Calculated properties

CaLa2Rh2 (P4/mbm) | r2SCAN | states at the Fermi level per eV per atom of its element (Ca 3d) 0.28 | states at the Fermi level per eV per atom of its element (La 5d) 0.49 | states at the Fermi level per eV per atom of its element (La 4f) 0.039 | states at the Fermi level per eV per atom of its element (Rh 4d) 0.25